Calculated properties

Formula  Symmetry  Case  Theory  Remark  Result
monoclinic Bi$_3$SbTe$_6$  P2$_1$/m  -  LDA  -  theoretical largest E$_g$ near the Fermi energy 0.448 eV; theoretical HOMO-LUMO energy gap ΔE$_{HL}$ 0.448 eV
monoclinic S$_9$SeSn$_4$Ti  Cm  -  EV93  -  theoretical minimum direct energy gap 0.830 eV
Ti3InO  Cmcm  -  r2SCAN  -  heat of formation -1.3 eV/atom
cubic HfIrPdSc  F-43m  neutral Hf antisite on the Ir site (HfIr), 32-atom host supercell, chemical potentials taken from the elemental phases  HSE06  doubtful: it includes the strain energy of another functional's geometry  ΔE$_f$ 4.6 eV